Calculated properties

| Formula | Space group | Case | Theory | Elastic strain energy [meV atom⁻¹] | σ (uniaxial, tension positive) [GPa] |
|---|---|---|---|---|---|
| 10H-SiC | P3m1 | uniaxial strain ε = -3.6% along [0001] | EDIP (force field) | 17.36 | -14.76 |